Computed values

| Crystal | Space group | Case | Method | Volume [Å³/atom] |
|---|---|---|---|---|
| Ge3N4 | P31c, #159 | uniaxially strained by +1% along [0001] | PET-OMat-S+D3(BJ) (machine-learned potential) | 13 |